DFT results

According to DFT (r2SCAN), orthorhombic In₄Sr₃ in Immm has an ω_p of 3.88 eV, a square root of the mean-square Fermi velocity of 6.67 ×10⁵ m/s, a resistivity–mean free path product (ρλ) of 23.1 ×10⁻¹⁶ Ω m², a lowest Drude plasma frequency of 1.87 eV, a maximum plasma energy ħω_p of 5.82 eV and a product of bulk resistivity and mean free path (ρ_0λ) along the optimal axis of 11.1 ×10⁻¹⁶ Ω m². At the r2SCAN+rVV10 level, monoclinic OsKCl₆ in C2/c shows a net magnetization of 0.00 Bohr magnetons per atom. At the r2SCAN+rVV10 level, rhombohedral HfBaS₃ in R3̄ shows an electron effective mass m* of 1.10 m_0. At the hybrid DFT (HSE06) level, triclinic (C₆H₁₀N₂)Cl₂ in P1̄ shows a calculated E_gap of 5.00 eV.